Calculations on the Hg_Ag defect in Cr2AgS4 (chromium silver sulfide) (I4_1/amd) (on 1 of 4 sublattice sites) with GGA-PBEsol yield a substitution energy of -0.13 eV.
Calculations on the Te_P defect (site 2 of 2) in ordered MgSiP1.5As0.5 (C2) (on 1 of 12 sublattice sites) with HSE06 hybrid DFT (remark: doubtful: it includes the strain energy of another functional's geometry) yield a substitution energy of 1.57 eV.
Calculations on the (010) face of Ga3NP2 (Imm2) (21.9 Å slab) with DFT-LDA yield an E_vac − E_VBM of 5.35 eV.
Calculations on the Cd_In defect in InGaS3 (indium gallium sulfide) (P6_1) (on 1 of 6 sublattice sites) with r2SCAN meta-GGA yield a unit-cell edge length a of 6.786 Å, a lattice parameter c of 18.03 Å, an average of the 5 shortest interatomic distances from the doping site of 2.621 Å and a ΔV_atom/V_atom of 0.122 %.